Calculated properties

| Crystal | Symmetry | System | Method | Remark | Result |
|---|---|---|---|---|---|
| Ba2GaTaO6 | Fm-3m, no. 225 | - | r2SCAN meta-GGA | - | lattice constant a 8.062 Å; density 7.876 g/cm³; mean distance to the nearest neighbour 2.173 Å |
| HfGeO4 | Cmmm, no. 65 | - | r2SCAN meta-GGA | - | lattice constant a 6.486 Å; lattice constant b 6.624 Å; lattice constant c 3.044 Å; density 8.001 g/cm³; mean distance to the nearest neighbour 1.932 Å; shortest distance from O to its first shell of neighbours 1.883 Å |
| NbV5 | P-3m1, no. 164 | - | r2SCAN meta-GGA | - | lattice constant a 4.305 Å; lattice constant c 5.260 Å; density 6.837 g/cm³; mean distance to the nearest neighbour 2.551 Å |
| L12 VPd3 | - | uniaxial strain ε = +1.5% along [111] | r2SCAN meta-GGA | not the ground state | lattice constant a 3.888 Å; density 10.46 g/cm³; mean distance to the nearest neighbour 2.733 Å; shortest distance from Pd to its first shell of neighbours 2.733 Å; longest distance from Pd to its first shell of neighbours 2.766 Å; mean transverse strain -0.317 % |